First-principles data

DFT (r2SCAN) predicts that Bi4CdCuS8 (space group C2/m) has a mean distance from Cu to its 2 nearest neighbours of 2.273 Å and a mean distance from Cd to its 2 nearest neighbours of 2.554 Å.